First-principles data

compound & case & method & remark & axial ¹⁸⁹Os hyperfine coupling b (A∥ = a + 2b) [MHz] \\
\hline
m-HfO$_2$ & Os replacing Hf, charge +1, spin 3/2, about C1 symmetry, nucleus: Os with 6 O at 1.89 to 2.05 Å, part of the defect and with the most spin & PBEsol on HSE06 geometries & transition-metal guests' couplings missed their lab check; the orbital term is left out, and may be large; the isotropic part lacks core polarization & 6.43 \\